| compound | symmetry | method | remark | result |
|---|---|---|---|---|
| orthorhombic GeNbS₄ | Amm2, no. 38 | r2SCAN meta-GGA | - | maximum local magnetic moment 0.45 Bohr magnetons; magnetization 0.00 T; absolute spin polarisation at the Fermi level 0.0 %; energy change from FM to the most stable non-FM ordering -4 meV per magnetic atom |
| hexagonal Be₃Tc | P6₃/mmc, no. 194 | r2SCAN meta-GGA | - | maximum local magnetic moment 0.30 Bohr magnetons; magnetization 0.12 T; absolute spin polarisation at the Fermi level 12 %; energy change from FM to the most stable non-FM ordering 6 meV per magnetic atom |
| orthorhombic Cr₂SeS₂ | Immm, no. 71 | r2SCAN+rVV10 | - | maximum local magnetic moment 2.73 Bohr magnetons; magnetization 0.00 T; energy change from FM to the most stable non-FM ordering -22 meV per magnetic atom |
| KNaCu2F6 | P2/m | r2SCAN meta-GGA | - | maximum local magnetic moment 0.74 Bohr magnetons; magnetization 0.00 T; energy change from FM to the most stable non-FM ordering -49 meV per magnetic atom |
| hexagonal Ca₃Li₂N₆ | P6₃/mcm, no. 193 | r2SCAN+rVV10 | the magnetic order is undecided | maximum local magnetic moment 0.06 Bohr magnetons; magnetization 0.02 T; absolute spin polarisation at the Fermi level 16 %; energy change from FM to the most stable non-FM ordering 3 meV per magnetic atom |
| cubic Al₂FeLi | Fm-3m, no. 225 | r2SCAN meta-GGA | - | maximum local magnetic moment 2.10 Bohr magnetons; magnetization 0.00 T; absolute spin polarisation at the Fermi level 0.0 %; energy change from FM to the most stable non-FM ordering -15 meV per magnetic atom |
| Li3FeF6 | R-3 | HSE06 hybrid DFT | - | maximum local magnetic moment 4.13 Bohr magnetons; magnetization 0.00 T; energy change from FM to the most stable non-FM ordering -1 meV per magnetic atom |
| YRh3Zn2 | Cmmm | r2SCAN meta-GGA | the magnetic order is undecided | maximum local magnetic moment 0.28 Bohr magnetons; magnetization 0.09 T; absolute spin polarisation at the Fermi level 33 %; energy change from FM to the most stable non-FM ordering 2 meV per magnetic atom |
| triclinic V₂NiCuO₆ | P1, no. 1 | r2SCAN+U | - | maximum local magnetic moment 1.65 Bohr magnetons; magnetization 0.12 T; energy change from FM to the most stable non-FM ordering -17 meV per magnetic atom |
| tetragonal TcZrSc | P4/nmm, no. 129 | r2SCAN+rVV10 | - | maximum local magnetic moment 0.19 Bohr magnetons; magnetization 0.00 T; absolute spin polarisation at the Fermi level 0.0 %; energy change from FM to the most stable non-FM ordering -16 meV per magnetic atom |
| hexagonal AlAuTi | P-6m2, no. 187 | r2SCAN meta-GGA | - | maximum local magnetic moment 0.52 Bohr magnetons; magnetization 0.00 T; absolute spin polarisation at the Fermi level 0.0 %; energy change from FM to the most stable non-FM ordering -15 meV per magnetic atom |
| cubic Co₄LuCe | F-43m, no. 216 | r2SCAN meta-GGA | - | maximum local magnetic moment 1.32 Bohr magnetons; magnetization 0.39 T; absolute spin polarisation at the Fermi level 42 % |
| PaUCo2 | Pmma | r2SCAN meta-GGA | the magnetic order is undecided | maximum local magnetic moment 1.79 Bohr magnetons; magnetization 0.32 T; absolute spin polarisation at the Fermi level 36 %; energy change from FM to the most stable non-FM ordering 0.0 meV per magnetic atom |
| BaFe2Al9 | P6/mmm | r2SCAN meta-GGA | - | maximum local magnetic moment 1.19 Bohr magnetons; magnetization 0.00 T; absolute spin polarisation at the Fermi level 0.0 %; energy change from FM to the most stable non-FM ordering -29 meV per magnetic atom |
| Ti3MoB2 | Amm2 | r2SCAN meta-GGA | the magnetic order is undecided | maximum local magnetic moment 0.20 Bohr magnetons; magnetization 0.10 T; absolute spin polarisation at the Fermi level 0.0 %; energy change from FM to the most stable non-FM ordering 0.1 meV per magnetic atom |
| tetragonal AlRu₂Mg₂ | I4/mmm, no. 139 | DFT (PBEsol) | the magnetic order is undecided | maximum local magnetic moment 0.32 Bohr magnetons; magnetization 0.11 T; absolute spin polarisation at the Fermi level 6 %; energy change from FM to the most stable non-FM ordering 0.0 meV per magnetic atom |
| orthorhombic VOBr₂ | Immm, no. 71 | r2SCAN+rVV10 | - | maximum local magnetic moment 0.80 Bohr magnetons; magnetization 0.00 T; energy change from FM to the most stable non-FM ordering -1 meV per magnetic atom |
| NiAs-type VP | P63/mmc | r2SCAN+rVV10 | - | maximum local magnetic moment 1.09 Bohr magnetons; magnetization 0.00 T; absolute spin polarisation at the Fermi level 0.0 %; energy change from FM to the most stable non-FM ordering -47 meV per magnetic atom |
| Fe8Al3B6 | Cmmm | r2SCAN meta-GGA | - | maximum local magnetic moment 2.16 Bohr magnetons; magnetization 1.05 T; absolute spin polarisation at the Fermi level 45 %; energy change from FM to the most stable non-FM ordering 4 meV per magnetic atom |
| KCrSe | P4/nmm | r2SCAN meta-GGA | - | maximum local magnetic moment 3.85 Bohr magnetons; magnetization 0.00 T; absolute spin polarisation at the Fermi level 0.0 %; energy change from FM to the most stable non-FM ordering -388 meV per magnetic atom |
| trigonal SnGd₂O₂Cl₄ | P-3m1, no. 164 | r2SCAN+rVV10 | - | maximum local magnetic moment 6.85 Bohr magnetons; magnetization 0.00 T; energy change from FM to the most stable non-FM ordering -4 meV per magnetic atom |
| orthorhombic RhCa₄Li₃N₄ | Cmmm, no. 65 | r2SCAN meta-GGA | - | maximum local magnetic moment 0.84 Bohr magnetons; magnetization 0.00 T; energy change from FM to the most stable non-FM ordering -40 meV per magnetic atom |
| tetragonal Ir₂UB₂C | I4/mmm, no. 139 | r2SCAN meta-GGA | - | maximum local magnetic moment 1.98 Bohr magnetons; magnetization 0.31 T; absolute spin polarisation at the Fermi level 61 %; energy change from FM to the most stable non-FM ordering 5 meV per magnetic atom |
| hexagonal BaN₆ | P6₃/m, no. 176 | r2SCAN meta-GGA | - | maximum local magnetic moment 0.11 Bohr magnetons; magnetization 0.13 T; absolute spin polarisation at the Fermi level 85 %; energy change from FM to the most stable non-FM ordering 9 meV per magnetic atom |
| β-ReO₂ | - | r2SCAN meta-GGA | - | maximum local magnetic moment 0.33 Bohr magnetons; magnetization 0.00 T; energy change from FM to the most stable non-FM ordering -25 meV per magnetic atom |
| rhombohedral MnHgBr₄ | R-3m, no. 166 | r2SCAN+U+rVV10 | the magnetic order is undecided | maximum local magnetic moment 4.59 Bohr magnetons; magnetization 0.34 T; energy change from FM to the most stable non-FM ordering 0.0 meV per magnetic atom |
| tetragonal FeNaSe₂ | I-42d, no. 122 | r2SCAN+rVV10 | - | maximum local magnetic moment 3.47 Bohr magnetons; magnetization 0.00 T; energy change from FM to the most stable non-FM ordering -456 meV per magnetic atom |
| monoclinic SnCr₂S₄ | P2/m, no. 10 | r2SCAN meta-GGA | - | maximum local magnetic moment 2.87 Bohr magnetons; magnetization 0.49 T; absolute spin polarisation at the Fermi level 73 %; energy change from FM to the most stable non-FM ordering 9 meV per magnetic atom |
| Li2NiMnO4 | I-4m2 | r2SCAN+U | - | maximum local magnetic moment 3.04 Bohr magnetons; magnetization 0.86 T; absolute spin polarisation at the Fermi level 100 %; energy change from FM to the most stable non-FM ordering 5 meV per magnetic atom |
| tetragonal InAuTi₂ | I4/mmm, no. 139 | r2SCAN meta-GGA | - | maximum local magnetic moment 0.93 Bohr magnetons; magnetization 0.37 T; absolute spin polarisation at the Fermi level 44 %; energy change from FM to the most stable non-FM ordering 10.1 meV per magnetic atom |
| monoclinic Zr₂HIBr₅ | Cm, no. 8 | optB86b-vdW | - | maximum local magnetic moment 0.13 Bohr magnetons |
| tetragonal Ti₅Te₂ | I4/mmm, no. 139 | r2SCAN+D4 | the magnetic order is undecided | maximum local magnetic moment 0.06 Bohr magnetons; magnetization 0.01 T; absolute spin polarisation at the Fermi level 7 %; energy change from FM to the most stable non-FM ordering 0.4 meV per magnetic atom |